DFT results

an O vacancy with added Cl near the interface of amorphous Al2O3 on amorphous InGaZnO4, 0.2 Å into the amorphous InGaZnO4 from interface 1
functional: DFT (r2SCAN)
remark: one site in one model; not checked against measurements
binding energy (positive if bound) relative to a free Cl atom (charge +1 before and after): 3.65 eV

Si₂₈B₂₄N₅₄C₈H₁₀ model of amorphous SiBCN with 8 at.% hydrogen, reaction Si-N + H2 → Si-H + H-N of one molecule with one Si-N bond, lowest value found among bonds of this type
functional: r²SCAN on r²SCAN+rVV10 geometries
remark: the same calculation in r2SCAN+rVV10 missed its lab check on reaction energies; the glass is a bond-switching model; this glass's gap and easiest reactions may be those of defects
reaction energy (from the free gas and the empty glass, negative if favourable): -1.70 eV

Ni₂ZrAl (Fm3̄m, cubic), r2SCAN-relaxed structure
functional: DFT (r2SCAN)
remark: the lattice has imaginary phonons at 295 K in one or more functionals
ballistic conductance per area (across the (001) plane): 0.701 ×10¹⁵ S/m²
ballistic conductance per area (across the (110) plane): 0.783 ×10¹⁵ S/m²
ballistic conductance per area (across the (111) plane): 0.849 ×10¹⁵ S/m²

clean GaN(0001)-2×2 with Ga adatoms, neutral As atom on N's site, 1.05 nm² cell
functional: r²SCAN+rVV10
remark: this method missed its lab check; includes a rearrangement of the surface
segregation energy from the sixth atomic layer to the fourth atomic layer (negative if favourable): -0.54 eV

amorphous Ga2O3, Ga atom (bonded to 5 O; 3.98 Å from the defect) at interstitial H (charge -1; as a hydroxyl; nearest metals Ga at 2.4 Å, Ga at 2.7 Å, Ga at 3.6 Å, Ga at 3.7 Å and Ga at 3.7 Å)
functional: HSE06 on r²SCAN geometries
remark: such values missed their lab check; a learned potential made the glass; metals trap two of the electrons, and in HSE06 such forms are almost never as stable as charge +1
quadrupole coupling C_Q of ⁷¹Ga: 17.0 MHz

gas-phase reaction HfCl4 + HOSiH2OSiH2OH → Hf(OSiH2OSiH2OH)Cl3 + HCl, path: direct proton transfer from the second OH; second reactant: a molecular model of a pair of neighbouring silanols; surface modeled: silica
functional: transition-state theory with Eckart tunneling on PW6B95-D3(BJ)//ωB97X-D3(BJ)
remark: not checked against measurements; overstated, as the saddle lies below the reactants
log10 of the rate constant in cm³ molecule⁻¹ s⁻¹ (100 °C, high-pressure limit): -9.6
log10 of the rate constant in cm³ molecule⁻¹ s⁻¹ (200 °C, high-pressure limit): -10.0
log10 of the rate constant in cm³ molecule⁻¹ s⁻¹ (300 °C, high-pressure limit): -10.8
log10 of the rate constant in cm³ molecule⁻¹ s⁻¹ (400 °C, high-pressure limit): -11.5

NO⁻ formation from Co(CO)₂(NO)(PH₃) by gas-phase DEA with loss of neutral Co(CO)₂(PH₃)
functional: PBE0-D3(BJ)//ωB97X-D3(BJ)
remark: not checked against measurements
thermochemical threshold energy at 0 K: 1.76 eV

substitutional nitrogen at the O site in the 180° polarization domain wall lying on (010) in Pca2_1 ZrO₂, opposite tetragonal-mode signs in the two domains, no polar-layer offset (locally Pbca), q = -1, defect at nonpolar parent coordinates (0.25, 0.75, 0.25), 3-coordinate O site, 54 Å² of DW per defect, DW motion with O crossing the cation plane
functional: HSE06 on r²SCAN+rVV10 geometries
remark: not checked against measurements
barrier for the same area of wall without the defect: 0.768 eV